Computed values

Q: What does AM05 give for LaAgGa2 (space group R-3m) (remark: without LO-TO splitting)?
A: The top zone-centre optical mode is 188 1/cm.